Computed values

With HSE06, we obtain for Ni3InSn2 in P6/mmm (-3% biaxial strain in the (0001) plane) (remark: without LO-TO splitting) a top zone-centre optical mode of 288 1/cm.